We ran HSE06 on SnFe8Se18 [Pnnm] and found that its calculated direct gap Eg^dir is 0.54 eV.
We ran band alignment (HSE06, as a correction to r2SCAN+rVV10) on the (010) facet of CdOHF [Pnma] (against: Si) and found that its HSE06 conduction band offset at the most stable surface relative to Si is 0.42 eV, its energy barrier for hole transfer from silicon at the most stable face with the HSE06 hybrid functional is 2.20 eV and its HSE06 limiting injection barrier from Si is 0.42 eV.
When Ta2Sr3O8 [C2/c] is calculated with HSE06, the calculated direct gap Eg^dir is 5.67 eV, the bandgap calculated with spin–orbit coupling (SOC) is 5.66 eV, the density is 6.28 g/cc and the energy relative to competing phases is 48 meV per atom.
When CdMgS2 [P-4m2] is calculated with HSEsol, the calculated bandgap is 3.1 eV.